First-principles data

Q: What does r2SCAN on r2SCAN+rVV10 geometries give for an S atom (bonded to H and C, and to Ni of the surface) of intact adsorbed MeSH on clean NiSi(010) slab (Miller indices referred to the Pnma cell with b shortest) (at a coverage of 0.89/nm²) (remark: the thin slab distorts; the surface is metastable, as it has a lower form; at best metastable, as a reacted form is lower)?
A: The ground-state Bader charge of S is 0.07 e, the Bader atomic charge q(S) in the core-hole final state, hole charge counted is -0.09 e and the extra electrons in the adsorbate's Bader volumes with the core hole relative to the ground state (overestimate of charge transfer) is 0.57.

Task: estimate the r2SCAN on r2SCAN+rVV10 geometries result for an S atom (in CH3O2S; bonded to 2 O and C, and to W of the surface) of reacted MeSO3H (split into CH3O2S (on W) and OH (on W)) on clean W(110) surface (at a coverage of 0.88/nm²) (remark: other products may be lower).
Answer: ground-state Bader charge of S 1.66 e, Bader atomic charge q(S) in the core-hole final state, hole charge counted 0.98 e and extra electrons in the adsorbate's Bader volumes with the core hole relative to the ground state (overestimate of charge transfer) 0.79

Q: What does r2SCAN on r2SCAN+rVV10 geometries give for an S atom (bonded to 3 Ir of the surface) of reacted COS (split into CO (on Ir) and S (on Ir)) on p(2×2)-O/Ir(111) (0.25 ML, fcc hollow) (at a coverage of 0.98/nm²) (remark: other products may be lower)?
A: The ground-state Bader charge of S is -0.15 e, the Bader atomic charge q(S) in the core-hole final state, hole charge counted is -0.26 e and the extra electrons in the adsorbate's Bader volumes with the core hole relative to the ground state (overestimate of charge transfer) is 1.11.

Q: What does r2SCAN meta-GGA give for S_Si at the ESF on the (111) plane in carborundum (SiC) (F-43m) (q = 0)?
A: The sulfur Bader net charge at the nearest site to the fault plane is 0.27 e, the shortest interatomic distance from S at the site adjacent to the fault plane (closest site) is 1.81 Å, the sulfur Bader net charge away from the fault (bulk-like site) is 0.13 e, the shortest interatomic distance to S at a site far from the fault is 1.801 Å and the relaxation volume far from the fault is 1.7 Å^3.

Task: estimate the r2SCAN meta-GGA result for migration of the S interstitial in copper dialuminide (CuAl2) (I4/mcm) (S adjacent to 4 Al and 2 Cu at the highest saddle of the three-dimensional diffusion path, with host Al shifted out of lattice positions).
Answer: net Bader charge of sulfur -1.57 e and QTAIM atomic basin volume of S 19.5 Å^3

Task: estimate the r2SCAN on r2SCAN+rVV10 geometries result for an S atom (in C2H5S, which has no bond to the surface; bonded to C) of the adsorbed product of the step OH* + EtSH → SEt* + H2O on hydroxylated MgO(111) substrate with 13.1 × 10¹⁴ bridging OH groups/cm² (at a coverage of 1.09/nm²) (remark: the product may have lower forms).
Answer: ground-state Bader charge of S -0.76 e, Bader atomic charge q(S) in the core-hole final state, hole charge counted -0.40 e and extra electrons in the adsorbate's Bader volumes with the core hole relative to the ground state (overestimate of charge transfer) 0.19

Q: What does r2SCAN meta-GGA give for S migration by the interstitial mechanism in Mo (Im-3m) (at the highest saddle for diffusion in three dimensions, S next to 6 Mo)?
A: The net Bader charge of sulfur is -1.12 e and the QTAIM atomic basin volume of S is 13.4 Å^3.

Task: estimate the r2SCAN meta-GGA result for S solute atom at an Se lattice site, coherent TB on (111), in zinc monoselenide (ZnSe) (F-43m) (rotational twin, defect charge q = 0).
Answer: sulfur Bader net charge at the nearest site to the fault plane -0.97 e, shortest interatomic distance from S at the site adjacent to the fault plane (closest site) 2.364 Å, sulfur Bader net charge away from the fault (bulk-like site) -0.96 e, shortest interatomic distance to S at a site far from the fault 2.362 Å and relaxation volume far from the fault -6.8 Å^3